{"formula": "magnesium oxide", "case": "S substituting for O, charge +3, spin 1/2, about C1 symmetry, nucleus: S with 1 O at 1.69 Å and 6 Mg at 2.20 to 2.74 Å, part of the defect and with the most spin", "xc": "PBEsol on HSE06 geometries", "remark": "this charge is never the stable one; the sign means little, as η is near 1", "quadrupole coupling eQVzz/h of ³³S [MHz]": -50.5}